When hexagonal Ca1 Te1 (space group P63/mmc) (under a pressure of 1.5 GPa, initially wurtzite-type) is calculated with DFT (LDA) (remark: doubtful: it includes the strain energy of another functional's geometry), the enthalpy relative to the NiAs-type phase is 193.0 meV atom⁻¹.